With r2SCAN, we obtain for a (100)-oriented NiBaO₂ surface [Cmcm, No. 63] (8.4 Å thick film) an ionization energy of 3.2 eV. Calculations on an isolated sheet of Pd₂S₃ [Pmmn, No. 59] (1 layer thick) with rVV10 yield an ionization energy of 5.1 eV.